Simulation summary

ωB97X-D3(BJ) gives gaseous IrCp(C2Me2) (name: (2-butyne)(cyclopentadienyl)iridium) a zero-point energy EZP of 4.684 eV.
DFT (r2SCAN) gives Rh replacing Zr in monoclinic ZrO2 in P21/c (total magnetic moment 1 μB for q = -2 and 0 μB for q = -3) (remark: one charge is never the lowest (negative U); the host also self-traps holes; such values missed their lab check) a luminescence band width at 0 K for capture of a hole by the defect with charge -3 of 0.47 eV.
ωB97M-V//ωB97X-D3(BJ) gives electron-impact ion-pair formation of N⁺ and Br⁻ from gas-phase NBr (remark: not checked against measurements) a thermodynamic energy threshold E_thr at 0 K of 13.41 eV.
r2SCAN ΔSCF on r2SCAN+rVV10 geometries gives a surface N atom (bonded to 5 Ti, and to Si of the adsorbate; 0.3 Å above the adsorbate-free surface's top heavy atom) beside intact adsorbed Si2Cl6 on pristine TiN(100) (adsorbate coverage of 0.86 per nm²) (remark: its lab check passed, but had no case like this; partly dissociated, with a bond stretched by over 18%) an EB(N 1s) (EF = 0, calibrated to one experimental line) of 397.30 eV, a N 1s CLS relative to the substrate component of 0.08 eV, a N 1s core-level shift excluding final-state screening, relative to the same line of the substrate of 0.02 eV and a N 1s core-level shift from the substrate line (final-state part only) of 0.06 eV.
transition-state theory on HSE06-D3(BJ)//r2SCAN+rVV10 with a ωB97M-V cluster correction predicts that the reaction SiH2Cl2(g) → SiH2Cl* + Cl* (dissociative adsorption) at the two atoms of one dimer (bare Si and bare Si) on otherwise H-covered Si(001)-2×1, with one C atom in the nearest like top site that isn't bonded to the site (2.36 nm² cell) (remark: r2SCAN+rVV10 missed its lab check on barriers) has a base-10 logarithm of the per-site rate (s⁻¹, per free site) of barrier crossing from the gas at 1 Torr and 400 °C of 3.6, a base-10 logarithm of the per-site rate (s⁻¹, per free site) of barrier crossing from the gas at 1 Torr and 600 °C of 3.2, a base-10 logarithm of the per-site rate (s⁻¹, per free site) of barrier crossing from the gas at 1 Torr and 800 °C of 2.9, a base-10 logarithm of the per-site rate (s⁻¹, per free site) of barrier crossing from the gas at 1 Torr and 1000 °C of 2.8, a log10[k(400 °C)/s⁻¹], starting from the adsorbed state of 10.4 and a log10[k(600 °C)/s⁻¹], starting from the adsorbed state of 10.7.
PW6B95-D3(BJ)//ωB97X-D3(BJ) predicts that the gas-phase reaction HfCl4 + Si(NH2)4 → Hf(NH2)Cl3 + SiCl(NH2)3 (second reactant: a molecular model of an amino group; surface modeled: silicon nitride) (remark: not checked against measurements; the pair has a much lower bound form, so the molecule may stay on the site instead) has a molar reaction enthalpy ΔrH at T = 298 K of 35.3 kJ/mol.
PBE0-D3(BJ) on r2SCAN+rVV10 geometries predicts that one CO molecule in P2O5-SiO2 glass with an atomic ratio Si:P of 8:1 (model composition Si32P4O74) (remark: not checked against measurements; the glass is a bond-switching model; in some cells what the saddle joins is unconfirmed, or the top is approximate, as no saddle converged) has an activation energy for permeation, from the gas phase to the top of the easiest path through the glass (median of 5 cells) of 0.78 eV and a median migration energy Em of 5 model cells (deepest site to the peak of the lowest-barrier path across the glass) of 1.10 eV.
RPBE on r2SCAN geometries predicts that the recoil ejection of SiF3 from the surface of initially bare Si(100), with buckled dimers (p(2×2)), then modified (added F: 16.9 per nm²) (kick along the outward normal to the group SiF3 as a whole, which has 1 Si-Si bond to the surface and whose Si lies 0.67 Å below the highest atom, 1.18 nm² cell at 0 K) (remark: the same calculation in r2SCAN missed its lab check on differences between elements' cohesive energies) has a single-point removal energy of neutral SiF3 with no geometry optimization of 2.02 eV.